DD-PBE0 on HSE06 geometries predicts that Fe on a lattice site in diamond cubic Si (space group Fd-3m) (charge 0, spin 2, about Cs symmetry) has a net spin on all the Fe atoms of 3.32 electrons and a net spin on all the Si atoms of 0.68 electrons.
DD-PBE0 on HSE06 geometries gives a Fe atom occupying a Ga lattice site in wurtzite GaN (space group P6_3mc) (charge 0, spin 5/2, about C3v symmetry) a net spin on all the Fe atoms of 4.07 electrons, a net spin on all the Ga atoms of 0.12 electrons and a net spin on all the N atoms of 0.81 electrons.